Simulation summary

* CsCr2ZrO8 (space group P-3m1): r2SCAN+U site moments (Cr) 0.43 μB, site moments (Zr) 0.05 μB
* K2Mn3Br2Cl6 (space group R-3m): r2SCAN+U+rVV10 electron mass (in the ab plane) 1.8 m_e
* LaPdBi (space group P6_3/mmc): r2SCAN+rVV10 interband ε2 (0.5 eV) 3.7, interband ε2 (0.75 eV) 2.0, interband ε2 (1 eV) 3.0, interband ε2 (1.25 eV) 39, interband ε2 (1.5 eV) 27, interband ε2 (2 eV) 20
* MgIrGa4 (space group C2/m): DFT-r2SCAN mean interband ε2 from 800 to 2500 nm 34
* YBS3O12 (space group C2/c): r2SCAN shifted to the HSE06 gap onset of direct absorption at 1 per μm 7.64 eV, calculated onset above band gap 0.07 eV, onset of direct absorption at 10 per μm 8.03 eV, direct absorption at 589 nm 0.00 per μm, efficiency of an ideal solar cell 0.5 μm thick by direct absorption 0.0 %
* In3ZrF7 (space group P1): r2SCAN+rVV10 shear modulus 12.1 GPa, Young's modulus 30.5 GPa, Poisson ratio 0.26, density 4.90 g/cm³, hydrostatic bulk modulus 21.0 GPa, universal anisotropy index 1.7
* Cs2UF6 (space group P-3m1): r2SCAN+U nearest neighbours (U–F) 2.19 Å, nearest neighbours (Cs–F) 3.05 Å
* HfTaNi6 (space group P-6m2): DFT-r2SCAN shear modulus 93.6 GPa, Young's modulus 246 GPa, Poisson ratio 0.32, density 12 g/cm³, hydrostatic bulk modulus 223 GPa, universal anisotropy index 0.35
* Pd3Au (space group Imm2): DFT-r2SCAN width of hyperbolic range 0.00 eV, mean interband ε2 from 800 to 2500 nm 40
* Mg4Au2In5 (space group P2/m): DFT-r2SCAN states at the Fermi level 0.31 per eV per atom
* Zr2MnIr (space group P4/mmm), 193Ir Mössbauer resonance: DFT-r2SCAN isomer shift against Ir metal (Ir) 1.42 mm/s
* Sr3Co2IrO9 (space group C2): r2SCAN+U sizes of spin moments (with spin-orbit coupling, Co) 2.81 μB, sizes of spin moments (with spin-orbit coupling, Ir) 1.09 μB